Calculated properties

When an O atom (bonded to 3 In and 1 Ga; 2.54 Å from the defect) at an O vacancy holding two H (charge 0; as two H on metals; the missing O was bonded to 4 In; nearest metals In at 2.1 Å, In at 2.2 Å, In at 2.4 Å, In at 2.6 Å and In at 3.8 Å) in amorphous mixed oxide of indium, gallium and zinc in the atomic proportions 3:1:1 is calculated with HSE06 on r2SCAN geometries (remark: such values missed their lab check; a learned potential made the glass; the structure isn't a minimum in HSE06), the C_Q (e²qQ/h) of ¹⁷O is 2.63 MHz. We ran LAK on r2SCAN geometries on an O atom (bonded to 2 In and 2 Zn; 3.19 Å from the defect) at an O vacancy (charge +2; the missing O was bonded to 4 Zn; nearest metals Zn at 1.8 Å, Zn at 1.9 Å, Zn at 2.0 Å, Zn at 2.1 Å and Zn at 3.0 Å) in amorphous In-Zn-O with In:Zn = 1:3 (remark: such values missed their lab check; a learned potential made the glass) and found that its C_Q (e²qQ/h) of ¹⁷O is 1.94 MHz. We ran LAK on r2SCAN geometries on an O atom (bonded to 1 In and 3 Zn; 3.37 Å from the defect) at an O vacancy (charge +2; the missing O was bonded to 1 In and 3 Zn; nearest metals Zn at 2.0 Å, Zn at 2.1 Å, Zn at 2.5 Å, In at 2.8 Å and In at 2.9 Å) in amorphous In-Zn-O with In:Zn = 1:2 (remark: such values missed their lab check; a learned potential made the glass; includes a lasting rearrangement of the glass) and found that its C_Q (e²qQ/h) of ¹⁷O is -2.81 MHz. When an O atom (bonded to 1 In and 2 Ga; 3.36 Å from the defect) at an O vacancy with two H 4.2 and 7.2 Å away (charge +2; as one H on metal and a hydroxyl; the missing O was bonded to 3 Ga; the metals nearest to the vacant site are Ga at 1.9 Å, Ga at 2.2 Å, Ga at 2.3 Å, Ga at 3.0 Å and Ga at 3.0 Å) in amorphous In-Ga-O with In:Ga = 1:5 is calculated with LAK on r2SCAN geometries (remark: such values missed their lab check; a learned potential made the glass), the C_Q (e²qQ/h) of ¹⁷O is 4.78 MHz. When an O atom (bonded to 3 Ga at 1.84 to 1.96 Å) in amorphous In-Ga-O with In:Ga = 1:2 (defect-free, quenched sample 8) is calculated with DFT-r2SCAN (remark: such values missed their lab check; a learned potential made the glass), the C_Q (e²qQ/h) of ¹⁷O is 6.00 MHz and the η_Q is 0.21. We ran DFT-r2SCAN on an O atom (bonded to 2 In and 2 Zn; 3.19 Å from the defect) at an O vacancy with one H 3.3 Å away (charge -1; as H on metal; the missing O was bonded to 3 In and 1 Zn; the metals nearest to the vacant site are In at 1.7 Å, In at 2.1 Å, In at 2.5 Å, In at 2.7 Å and Zn at 3.7 Å) in amorphous mixed oxide of indium, gallium and zinc in the atomic proportions 3:1:2 (remark: such values missed their lab check; a learned potential made the glass; it may ionize in a larger cell; metals trap two of the electrons, and in HSE06 such forms are almost never as stable as charge +1) and found that its C_Q (e²qQ/h) of ¹⁷O is -1.59 MHz and its η_Q is 0.08. We ran DFT-r2SCAN on an O atom (bonded to 3 In and 1 Zn; 3.84 Å from the defect) at interstitial H (charge -1; as a hydroxyl; nearest metals Zn at 2.2 Å, In at 2.3 Å, In at 2.6 Å, In at 2.8 Å and In at 3.4 Å) in amorphous In-Zn-O with In:Zn = 5:1 (remark: such values missed their lab check; a learned potential made the glass; it may ionize in a larger cell; metals trap two of the electrons, and in HSE06 such forms are almost never as stable as charge +1) and found that its C_Q (e²qQ/h) of ¹⁷O is -2.76 MHz and its η_Q is 0.23. We ran DFT-r2SCAN on an O atom (bonded to 4 In at 2.09 to 2.25 Å) in amorphous mixed oxide of indium, gallium and zinc in the atomic proportions 3:2:1 (defect-free, quenched sample 6) (remark: such values missed their lab check; a learned potential made the glass) and found that its C_Q (e²qQ/h) of ¹⁷O is -1.61 MHz and its η_Q is 0.46. We ran HSE06 on r2SCAN geometries on an O atom (bonded to 2 Ga and 1 Zn at 1.81 to 1.93 Å) in amorphous mixed oxide of indium, gallium and zinc in the atomic proportions 2:3:1 (defect-free, quenched sample 7) (remark: such values missed their lab check; a learned potential made the glass) and found that its C_Q (e²qQ/h) of ¹⁷O is 4.77 MHz. We ran DFT-r2SCAN on an O atom (bonded to 1 Ga and 3 Zn; 3.59 Å from the defect) at interstitial H (charge +1; as a hydroxyl; nearest metals Zn at 2.5 Å, Ga at 2.5 Å, Zn at 2.6 Å, Zn at 2.9 Å and Zn at 3.1 Å) in amorphous Ga-Zn-O with Ga:Zn = 1:2 (remark: such values missed their lab check; a learned potential made the glass; the sign means little, as η is near 1) and found that its C_Q (e²qQ/h) of ¹⁷O is 2.87 MHz and its η_Q is 1. We ran HSE06 on r2SCAN geometries on an O atom (bonded to 2 In, 1 Ga and 1 Zn; 2.23 Å from the defect) at interstitial H (charge -1; as a hydroxyl; nearest metals Zn at 2.2 Å, Ga at 2.2 Å, In at 2.7 Å, Zn at 2.8 Å and Ga at 3.1 Å) in amorphous In-Ga-Zn oxide (In:Ga:Zn = 1:2:1) (remark: such values missed their lab check; a learned potential made the glass; metals trap two of the electrons, and in HSE06 such forms are almost never as stable as charge +1; the sign means little, as η is near 1) and found that its C_Q (e²qQ/h) of ¹⁷O is 2.55 MHz. We ran DFT-r2SCAN on an O atom (bonded to 1 In and 3 Zn; 3.82 Å from the defect) at interstitial H (charge +1; as a hydroxyl; nearest metals In at 2.5 Å, Ga at 2.5 Å, Zn at 2.9 Å, In at 2.9 Å and In at 3.1 Å) in amorphous In-Ga-Zn oxide (In:Ga:Zn = 5:1:3) (remark: such values missed their lab check; a learned potential made the glass; includes a lasting rearrangement of the glass) and found that its C_Q (e²qQ/h) of ¹⁷O is 3.56 MHz and its η_Q is 0.67. When an O atom (bonded to 4 In; 3.26 Å from the defect) at an O vacancy (charge +2; the missing O was bonded to 3 In; nearest metals In at 2.3 Å, In at 2.3 Å, In at 2.6 Å, In at 3.0 Å and In at 3.5 Å) in In2O3 with an amorphous structure is calculated with HSE06 on r2SCAN geometries (remark: such values missed their lab check; a learned potential made the glass; includes a lasting rearrangement of the glass), the C_Q (e²qQ/h) of ¹⁷O is 3.16 MHz. We ran DFT-r2SCAN on an O atom (bonded to 2 Ga and 2 Zn; 3.56 Å from the defect) at an O vacancy holding two H (charge +2; as one H on metal and a hydroxyl; the missing O was bonded to 2 Ga and 1 Zn; nearest metals Ga at 1.7 Å, Ga at 1.9 Å, Zn at 2.3 Å, Zn at 2.7 Å and Ga at 3.4 Å) in amorphous Ga-Zn-O with Ga:Zn = 1:1 (remark: such values missed their lab check; a learned potential made the glass) and found that its C_Q (e²qQ/h) of ¹⁷O is 2.02 MHz and its η_Q is 0.54. When an O atom (bonded to 1 In and 2 Ga at 1.86 to 2.15 Å) in InGaZnO4 (amorphous, quench rate = 3 K/ps) (defect-free, quenched sample 6) is calculated with HSE06 on r2SCAN geometries (remark: such values missed their lab check; a learned potential made the glass), the C_Q (e²qQ/h) of ¹⁷O is 4.17 MHz. We ran DFT-r2SCAN on an O atom (bonded to 1 Ga and 2 Zn at 1.81 to 2.03 Å) in amorphous Ga-Zn oxide (Ga:Zn = 2:1) (defect-free, quenched sample 6) (remark: such values missed their lab check; a learned potential made the glass) and found that its C_Q (e²qQ/h) of ¹⁷O is 4.00 MHz and its η_Q is 0.73. When an O atom (bonded to 3 Ga; 2.73 Å from the defect) at interstitial H (charge +1; as a hydroxyl; nearest metals Ga at 2.4 Å, Ga at 2.4 Å, Ga at 2.5 Å, Ga at 2.5 Å and Ga at 2.6 Å) in Ga2O3 with an amorphous structure is calculated with LAK on r2SCAN geometries (remark: such values missed their lab check; a learned potential made the glass), the C_Q (e²qQ/h) of ¹⁷O is 5.02 MHz. We ran LAK on r2SCAN geometries on an O atom (bonded to 2 In and 2 Ga; 3.12 Å from the defect) at an O vacancy holding one H (charge -1; as H on metal; the missing O was bonded to 1 In, 1 Ga and 2 Zn; nearest metals Zn at 1.9 Å, Zn at 2.0 Å, Ga at 2.2 Å, In at 2.2 Å and Ga at 3.4 Å) in amorphous In-Ga-Zn oxide (In:Ga:Zn = 1:4:1) (remark: such values missed their lab check; a learned potential made the glass; metals trap two of the electrons, and in HSE06 such forms are almost never as stable as charge +1; includes a lasting rearrangement of the glass) and found that its C_Q (e²qQ/h) of ¹⁷O is 2.50 MHz. We ran HSE06 on r2SCAN geometries on an O atom (bonded to 2 In and 1 Ga; 3.19 Å from the defect) at an O vacancy (charge +2; the missing O was bonded to 3 In; nearest metals In at 2.2 Å, In at 2.3 Å, In at 2.4 Å, Ga at 3.6 Å and Ga at 3.8 Å) in amorphous In-Ga-O with In:Ga = 3:1 (remark: such values missed their lab check; a learned potential made the glass; includes a lasting rearrangement of the glass) and found that its C_Q (e²qQ/h) of ¹⁷O is 5.04 MHz. When an O atom (bonded to 2 In and 2 Zn; 2.96 Å from the defect) at an O vacancy holding two H (charge +2; as one H on metal and a hydroxyl; the missing O was bonded to 1 In and 2 Zn; nearest metals Zn at 1.9 Å, Zn at 2.0 Å, In at 2.2 Å, Zn at 2.7 Å and Zn at 3.1 Å) in amorphous mixed oxide of indium, gallium and zinc in the atomic proportions 5:1:6 is calculated with LAK on r2SCAN geometries (remark: such values missed their lab check; a learned potential made the glass), the C_Q (e²qQ/h) of ¹⁷O is 2.47 MHz. We ran HSE06 on r2SCAN geometries on an O atom (bonded to 2 In, 1 Ga and 1 Zn; 3.96 Å from the defect) at an O vacancy holding one H (charge -1; as H on metal; the missing O was bonded to 1 In and 2 Zn; nearest metals Zn at 1.6 Å, Zn at 1.8 Å, In at 1.8 Å, In at 2.8 Å and Zn at 2.8 Å) in amorphous mixed oxide of indium, gallium and zinc in the atomic proportions 1:1:4 (remark: such values missed their lab check; a learned potential made the glass; metals trap two of the electrons, and in HSE06 such forms are almost never as stable as charge +1) and found that its C_Q (e²qQ/h) of ¹⁷O is -2.36 MHz. When an O atom (bonded to 2 In and 2 Ga; 2.89 Å from the defect) at an O vacancy (charge 0; the missing O was bonded to 3 Ga; nearest metals Ga at 1.4 Å, Ga at 1.9 Å, Ga at 2.3 Å, In at 3.4 Å and Ga at 3.7 Å) in amorphous In-Ga oxide (In:Ga = 1:1) is calculated with HSE06 on r2SCAN geometries (remark: such values missed their lab check; a learned potential made the glass), the C_Q (e²qQ/h) of ¹⁷O is 3.80 MHz. When an O atom (bonded to 1 In, 1 Ga and 2 Zn; 2.72 Å from the defect) at interstitial H (charge -1; as H on metal; nearest metals Zn at 1.7 Å, Ga at 2.0 Å, Zn at 2.0 Å, Ga at 3.1 Å and Zn at 3.2 Å) in amorphous mixed oxide of indium, gallium and zinc in the atomic proportions 2:1:2 is calculated with LAK on r2SCAN geometries (remark: such values missed their lab check; a learned potential made the glass; usually not the lowest form at this charge), the C_Q (e²qQ/h) of ¹⁷O is -2.54 MHz. When an O atom (bonded to 1 Ga and 4 Zn; 2.95 Å from the defect) at an O vacancy (charge +2; the missing O was bonded to 1 In, 1 Ga and 2 Zn; nearest metals Zn at 2.1 Å, Zn at 2.3 Å, In at 2.4 Å, Ga at 2.4 Å and Zn at 3.3 Å) in amorphous mixed oxide of indium, gallium and zinc in the atomic proportions 2:1:3 is calculated with HSE06 on r2SCAN geometries (remark: such values missed their lab check; a learned potential made the glass), the C_Q (e²qQ/h) of ¹⁷O is -1.46 MHz.